| compound | symmetry | system | functional | remark | result |
|---|---|---|---|---|---|
| hexagonal SnZr4C2Se | P-6m2 | - | HSE | - | average DOS within approximately ±0.2 eV of the Fermi level 0.311 states/eV per atom |
| hexagonal SnNb4C2S | P-6m2 | (11-20) surface plane, thickness t = 4.9 Å | HISS | - | average DOS within approximately ±0.2 eV of the Fermi level 0.381 states/eV per atom |
| Ru2Co5 | - | (0001) film, about 14 Å thick ({111} on the underlying cubic axes) | HISS | - | average DOS within approximately ±0.2 eV of the Fermi level 0.272 states/eV per atom; spin polarization near the Fermi level -4.01 %; largest local spin magnetic moment μ_spin 2.236 μB |
| tetragonal AgNiZr4 | P4/mcc | (101) surface plane, thickness t = 4.1 Å | WC | - | average DOS within approximately ±0.2 eV of the Fermi level 1.390 states/eV per atom |
| CoCuSn2 | P-6m2 | - | GGA-PBEsol | - | average DOS within approximately ±0.2 eV of the Fermi level 0.727 states/eV per atom; arithmetic mean of the Voigt and Reuss shear moduli 47.75 GPa; aggregate Young's modulus Y (VRH) 125.9 GPa; elastic constant C11 160.5 GPa; elastic constant C12 96.02 GPa; elastic constant C13 86.75 GPa |
| trigonal Al5Ni | P-3m1 | (11-20) surface plane, thickness t = 5.6 Å | HSE | - | average DOS within approximately ±0.2 eV of the Fermi level 0.322 states/eV per atom |
| Ir4In2CaGe4 | - | (001)-oriented slab, approximately 13 Å thick, indexed in the unit cell of the ordered structure | vdW-DF3-opt1 | - | average DOS within approximately ±0.2 eV of the Fermi level 0.430 states/eV per atom |
| Y3AuAl3Si2 | P-62m | (10-10) surface, 17.9 Å film | r²SCAN+SOC | - | average DOS within approximately ±0.2 eV of the Fermi level 0.392 states/eV per atom |
| tetragonal MoTa4C4 | I4/m | - | BEEF-vdW | - | average DOS within approximately ±0.2 eV of the Fermi level 0.256 states/eV per atom |
| AgAu8 | - | (110)-oriented slab, t_film ≈ 12 Å, surface ∥ parent {100}_cubic | HSE | - | average DOS within approximately ±0.2 eV of the Fermi level 0.262 states/eV per atom |
| tetragonal Al2YLa | P4/mmm | (110) surface plane, thickness t = 5.2 Å | DFT-LDA | - | average DOS within approximately ±0.2 eV of the Fermi level 0.796 states/eV per atom |
| tetragonal Al2Cu4TiSc | I4_1/amd | (110) surface plane, thickness t = 8.6 Å | r²SCAN | - | average DOS within approximately ±0.2 eV of the Fermi level 0.527 states/eV per atom |
| Ti3CoS6 | R-3 | - | DFT-LDA | - | average DOS within approximately ±0.2 eV of the Fermi level 0.516 states/eV per atom |
| CoAl2Si2 | C2/m | (010) surface, 5.5 Å film | HISS | - | average DOS within approximately ±0.2 eV of the Fermi level 0.263 states/eV per atom |
| SnInAu2 | - | (11-20)-oriented slab, approximately 8 Å thick, indexed in the unit cell of the ordered structure | r²SCAN | - | average DOS within approximately ±0.2 eV of the Fermi level 0.365 states/eV per atom |
| tetragonal YTe2 | P4/nmm | (100) surface plane, thickness t = 11.0 Å | GGA-PBEsol | doubtful | average DOS within approximately ±0.2 eV of the Fermi level 0.395 states/eV per atom |
| tetragonal AgAuZr2 | P4mm | (110) surface plane, thickness t = 9.8 Å | r²SCAN | - | average DOS within approximately ±0.2 eV of the Fermi level 0.689 states/eV per atom |
| trigonal Hf3ZrC2Sn2 | P3m1 | (11-20) surface plane, thickness t = 8.3 Å | r²SCAN | - | average DOS within approximately ±0.2 eV of the Fermi level 0.478 states/eV per atom |
| hexagonal IrLa | P6_3/mmc | (10-10) surface plane, thickness t = 3.8 Å | r²SCAN+SOC | - | average DOS within approximately ±0.2 eV of the Fermi level 0.772 states/eV per atom |
| hexagonal NiMg2Si | P6_3/mmc | - | DFT-LDA | - | average DOS within approximately ±0.2 eV of the Fermi level 0.353 states/eV per atom |
| rhombohedral Zn2AgBa | R-3m | (11-20) surface plane, thickness t = 6.7 Å | r²SCAN | - | average DOS within approximately ±0.2 eV of the Fermi level 0.665 states/eV per atom |
| hexagonal CuPtNb | P-6m2 | (11-20) surface plane, thickness t = 4.3 Å | r²SCAN | - | average DOS within approximately ±0.2 eV of the Fermi level 0.937 states/eV per atom |
| orthorhombic Pt2MoSiGe2 | Pmc2_1 | (010) surface plane, thickness t = 9.3 Å | mBEEF | - | average DOS within approximately ±0.2 eV of the Fermi level 0.468 states/eV per atom |
| tetragonal In2AuPd2 | P4/mbm | (100) surface plane, thickness t = 7.4 Å | v2-sregTM | - | average DOS within approximately ±0.2 eV of the Fermi level 0.394 states/eV per atom |